We ran r2SCAN + T-matrix on Hf on Ga's site in alpha-Ga2O3 (R-3c) (charge +1) (remark: not checked against measurements; the defect's scattering is probably a little low; a charged defect's resonance can depend on the cell's size) and found that its ν$_{res}$, lowest resonant scattering frequency of phonons, sharp or broad, from phase shifts is 3.2 THz.
When the reaction MoH2(EtCp)2* → MoH2(cyclo[C(CH2CH2)CHCHCHCH])(EtCp)* + H* on Mo(110) precovered with 1.7 (EtCp) per nm² (1.75 nm² cell) is calculated with harmonic transition-state theory on rev-vdW-DF2 (remark: this method missed its lab check on clean surfaces' barriers; an adsorbate's ring lies on the surface, and has nearly left its metal; may be too fast, as any rise to the separated fragments isn't counted), the log10 k$_{fwd}$ (s⁻¹) at 200 °C is 0.6, the log10 k$_{fwd}$ (s⁻¹) at 300 °C is 2.6 and the log10 k$_{fwd}$ (s⁻¹) at 400 °C is 4.0.